Calculated properties

Compound  Symmetry  System  Functional  Remark  ΔHf [eV per atom]
AgBeNaSe₄Si  I4̄  I-4 order with 33% unlike pairs  HSE06  -  -0.62
Co₅W  Cmmm  -  PBEsol  -  0.00
CaTlO6I  P312  -  r2SCAN-L  -  -1.19
CoSn₄  Ccce  -  SevenNet-l3i5 (machine-learned potential)  -  -0.08
BaPbY  I4/mmm  -  PBEsol  -  -0.54
As₂SeW₂  R3̄m  -  rev-vdW-DF2  -  0.26
Ti4TaC5  I4/m  -  PBEsol  -  -0.93
BiCu₃In₂  Amm2  -  WC  doubtful: it includes the strain energy of another functional's geometry  0.17